Formula, Space group, System, Functional, Remark, Result, observed
MoPt2-type VPt2, Immm, "(001) surface, 16.9 Å film", PBE, -, average DOS within approximately ±0.2 eV of the Fermi level 1.053 states/eV per atom, -
MgZnSn2O6, R3, "neutral O vacancy (site 1 of 2), 40-atom cell, from the pure elements", PBE+D3, doubtful: it includes the strain energy of another functional's geometry, E_form 3.80 eV, -
TiSi, -, "(100) film, about 7 Å thick, with Hf for the outermost Ti", PBE, -, average DOS within approximately ±0.2 eV of the Fermi level 0.506 states/eV per atom, -
trigonal V2ScK2CsO8, "P-3m1, #164", -, CHGNet 0.3.0 (machine-learned potential), -, elastic stiffness constant C44 20.28 GPa; highest zone-center phonon frequency of the computed cell 930.9 1/cm; mixing energy relative to Cs3ScV2O8 and K3ScV2O8 in the P-3m1 structure -16.90 meV atom⁻¹; Poisson's ratio from the Hill-averaged bulk and shear moduli 0.280; polycrystalline longitudinal elastic wave velocity vl 4.687 km/s; transverse acoustic velocity vT in polycrystalline form 2.589 km/s, -
rhombohedral ordered Hf0.5Zr0.5, "R-3m, #166", "neutral vacant hafnium site, supercell of 32 atoms", PBEsol, -, "avg. 1NN radial relaxation around the defect (+ outward, − inward) 0.014 Å; largest displacement magnitude among host-lattice atoms 0.033 Å", -
orthorhombic SrI2 (strontium iodide), "Pnma, #62", -, LDA, -, theoretical widest band gap in the vicinity of the Fermi level 3.796 eV; theoretical energy gap between occupied and unoccupied states 3.796 eV, -
monoclinic Co8Nb3, "C2/m, #12", -, PBE, -, V/N 12.5 Å³ per atom, -
trigonal SnSi5C6, "P3m1, #156", "neutral vacant silicon site (site 2 of 5), supercell of 48 atoms", PBEsol, doubtful: the cell isn't fully relaxed, total magnetic moment per cell 0.013 Bohr magnetons; largest local spin magnetic moment μ_spin 0.004 Bohr magnetons, -
monoclinic ordered Mg0.5Zn0.5Cl2, "P2/m, #10", "nanosheet, 2 ML", PBE+D3(BJ), -, electron affinity 3.40 eV, -
Pb2SnS2Se, Cm, "(010) surface, 8.5 Å film", r²SCAN, -, valence band maximum below the vacuum level 4.63 eV, -
tetragonal NiCoH2, "P4/mmm, #123", -, vdW-DF-cx, -, theoretical VBM–CBM gap 0.00 eV, -
monoclinic LiBiSb7InTe14, "Pm, #6", -, PBE+D3, -, theoretical VBM–CBM gap 0.00 eV, -
monoclinic ordered Ge0.8Si0.2, "C2/m, #12", "(100) surface plane, 5.7 Å film with H-terminated surfaces", HSEsol, doubtful: the cell's symmetry or starting geometry may have kept it from a lower structure, theoretical VBM–CBM gap 2.35 eV, "bulk Ge0.8Si0.2 (alloy, Fd-3m): band gap 0.86 eV (single crystal)"
L11 CuNi, -, "(11-20) surface plane, t_film = 5.0 Å", PBEsol, -, total magnetic moment per atom 0.22 μB/atom, -
orthorhombic cesium lead bromide, -, "(010) surface plane, t_film = 9.1 Å", PBEsol, -, average nearest-neighbor distance ⟨dNN⟩ 2.959 Å; distance between the top and bottom atomic planes of the slab 7.074 Å; minimum distance between any two atoms 2.765 Å, -
SiGe2N4, P21/m, -, PBEsol, doubtful, heat of formation -0.54 eV/atom, -